First-principles data

formula, space group, system, theory, remark, result
hydrogenated amorphous silicon carbide (SiC:H) with 42% H (modelled as Si40C44H60), -, "reaction Si-H + H2S → Si-SH + H2 of one molecule with one Si-H bond, at one 1.49 Å bond picked as typical, with the attacked Si bonded to 2 H and 2 C, and the leaving H to 1 Si", PBE0-D3(BJ) on r2SCAN+rVV10 geometries, "barely checked against measurements; the glass is a bond-switching model; probably about 0.2 eV too low, to judge by coupled cluster on molecules", TS energy (relative to the isolated molecule and bare glass) 2.20 eV; Ea (from the molecule's lowest state next to the bond) 2.03 eV
amorphous phase of In-Ga-Zn-O with 1:1:2 cation stoichiometry, -, "O atom (bonded to 3 Zn; to 1 In and 3 Zn without the defect; 2.07 Å from the defect) at an O vacancy (charge +2; the missing O was bonded to 4 Zn; nearest metals Zn at 2.2 Å, Zn at 2.5 Å, Zn at 2.6 Å, Ga at 3.3 Å and Ga at 3.6 Å)", HSE06 on r2SCAN geometries, "such values missed their lab check; a learned potential made the glass; the sign means little, as η is near 1", ¹⁷O C_Q -4.40 MHz
cubic yttrium(III) oxide, -, "pair made of Y-site Hf and an O-site vacancy, in its lowest form at each charge", DFT-HSE06, not checked against measurements, "lowest eigenvalue of the elastic dipole tensor in charge state +1, with the Fermi level at the VBM (positive for lattice expansion) -7.8 eV; middle of the three eigenvalues of the elastic dipole P, charge state q = +1, Fermi level pinned at the VBM, P > 0 for expansion -5.9 eV; largest principal value of the elastic dipole tensor in charge state +1 with the Fermi level at the VBM (positive for lattice expansion) -3.8 eV"
amorphous In-Ga-Zn oxide (In:Ga:Zn = 1:3:6), -, O atom (of those within 4 Å) whose 1s level changes most at an O vacancy (charge +2), LAK ΔSCF on r2SCAN geometries, "not checked against measurements; a learned potential made the glass; without the cell's charged background, about 0.2 eV higher per unit of positive charge; some sites aren't minima in HSE06; most sites include a lasting rearrangement of the glass", "O 1s core-level shift (CLS) averaged over 37 sites and referenced to the mean O binding energy in the defect-free film 0.36 eV; O 1s binding energy minus its mean over O atoms in the defect-free film, lowest of 37 sites -0.89 eV; Eb(O 1s, highest of 37 sites) − Eb(O 1s, defect-free film mean) 1.18 eV; chemical shift of the O 1s binding energy with respect to its average in the defect-free film, averaged over the 4 O atoms bound to 2 Ga and 1 Zn 0.39 eV; chemical shift of the O 1s binding energy with respect to its average in the defect-free film, averaged over the 3 O atoms bound to 2 Ga and 2 Zn 1.02 eV; chemical shift of the O 1s binding energy with respect to its average in the defect-free film, averaged over the 3 O atoms bound to 1 Ga and 2 Zn -0.22 eV"
SiHCl₃* → SiHCl₂* + Cl* on Si-terminated CoSi₂(111) with 9.0 Cl nm⁻² preadsorbed, -, 1.12 nm² cell, rev-vdW-DF2, "this method missed its lab check on clean surfaces' barriers; the surface itself rearranges; the layer rearranges into a higher form than its reference, and a lower one may exist; the barrier may be too high, as the path starts above the reactants' lowest state; the saddle has no imaginary mode on a rigid slab; may include a further rebuilding of the surface; the saddle is mainly another motion than the bond's breaking", reverse activation energy relative to the separately adsorbed products 1.86 eV
amorphous indium-zinc oxide (1:2 In:Zn), -, "Zn atom (bonded to 4 O; 3.32 Å from the defect) at an O vacancy holding one H (charge -1; as H on metal; the missing O was bonded to 4 Zn; nearest metals Zn at 1.7 Å, Zn at 1.7 Å, Zn at 1.9 Å, Zn at 2.3 Å and Zn at 3.2 Å)", DFT-r2SCAN, "such values missed their lab check; a learned potential made the glass; it may ionize in a larger cell; metals trap two of the electrons, and in HSE06 such forms are almost never as stable as charge +1; the sign means little, as η is near 1", ⁶⁷Zn quadrupole coupling C_Q (eQV_zz/h) -26.9 MHz; quadrupole asymmetry parameter η 0.96
titanium(III) nitride (TiN), No. 225, "randomly distributed substitutional Mo on Ti sites, 2.9 per 100 lattice sites, or 6% of the Ti sites", LDA on PBEsol geometries, -, Fermi-level DOS per atom 0.40 states/(eV atom)
H₃PO₄ attack on a Sn(OH)₃-OSn(OH)₃ cluster representing SnO₂ with Sn–O bond rupture in aqueous medium, -, "1 further explicit water, etchant at 1 mol/L, a path on which the metal first binds the new group", ωB97M-V/SMD//B3LYP-D4, "this method missed its lab check; rough, as its top isn't a saddle; the metal has fewer neighbors than in many solids, so may react far more easily than its film; the metal may hold too few waters; ωB97M-V's barriers on metals are below measured ones; forms with a further bridge, which can be much lower, were left out", "activation free energy at 25 °C (largest rise from the reactants or any earlier minimum, on or off the pathway) 48.4 kJ mol⁻¹; common logarithm of the transition-state theory (TST) rate per bond per second in 1 molar etchant at 25 °C 4.3"
acid hydrolysis of the Hf–N bond by aqueous H₃O⁺ in the Hf(OH)₃-NH₂ cluster model of an oxidized hafnium nitride surface, -, "3 further explicit waters, etchant at 1 mol/L, hydrolysis", LC-ωPBE-D3(BJ)/SMD//B3LYP-D4, "this method missed its lab check; the metal has fewer neighbors than in many solids, so may react far more easily than its film; the metal may hold too few waters; ωB97M-V's barriers on metals are below measured ones", activation free energy at 25 °C (largest rise from the reactants or any earlier minimum) 49.3 kJ mol⁻¹; common logarithm of the transition-state theory (TST) rate per bond per second in 1 molar etchant at 25 °C 4.2
monoclinic ZrO2, P21/c, "Ga on Zr's site, charge +1, spin 1, about C1 symmetry, nucleus: O with 2 Zr at 2.06 to 2.11 Å and 1 O at 2.32 Å, 3.04 Å from the atom with the most spin", r2SCAN on HSE06 geometries, "a lower, rearranged state exists; in a test radical the isotropic part was over 25% off the all-electron value", "isotropic ¹⁷O HFCC -40.4 MHz; axial component of the ¹⁷O hyperfine tensor, (A∥ − A_iso)/2 -49.5 MHz"
bixbyite In2O3, Ia-3, "N on O's site next to Sn on In's site, charge +1, C1 symmetry, atom: the defect's N, with 1 Sn and 3 In as neighbours", DFT-r2SCAN, -, largest eigenvalue of the on-site force-constant matrix (all other atoms held fixed) 18.8 eV/Å²; middle eigenvalue of the on-site force-constant matrix with all other atoms held fixed 11.1 eV/Å²; on-site force constant along the softest direction (all other atoms fixed) 6.42 eV/Å²
4H-SiC slab with SiO₂-covered polar surfaces, -, Si atom (bonded to 3 C at 1.85 to 1.88 Å and 1 P at 2.18 Å; bonded to the added P; 1.4 Å into the 4H-SiC from the interface at the C face (000-1) of 4H-SiC) at a C dangling bond (backed by three Si) with P in place of the C (charge 0; 0.3 Å into the 4H-SiC from the interface at the C face (000-1) of 4H-SiC) in a stack, PBEsol ΔSCF on HSE06 geometries, atoms' shifts narrowly missed their lab check; one small model of the interface; the frozen core made Si's shifts 12% too large in test molecules, "Si 2p XPS chemical shift from the mean binding energy in the defect-free 4H-SiC interior -0.06 eV; silicon 2p chemical shift excluding final-state screening, referred to the average photoemission line inside the defect-free SiC (4H polytype) -0.07 eV; Si 2p binding energy shift due to final-state effects, relative to the average inside the 4H-SiC with the defect absent 0.01 eV"